First-principles data

According to PBEsol, Sr2InBi5 (No. 139) (cell parameters taken from Ca2InBi5) has a near-Fermi-level density of states (DOS, window half-width ≈ 0.2 eV) of 0.537 states/eV per atom.
According to LDA, C5H8Te3 (No. 15) (under 4 GPa) has a calculated lowest direct band-gap energy E_dir of 0.619 eV.
At the r²SCAN level, La2YBiTe2 (No. 44) (uniaxial strain ε = -2.4% along [001]) shows a longest Te bond length in the first coordination shell of 3.263 Å and a strain averaged over the two transverse directions of 0.851 %.
At the PBEsol level, PbCoS2 (No. 129) (opposite spins on successive (100) layers) (remark: doubtful) shows a maximum local spin moment of 0.000 μB.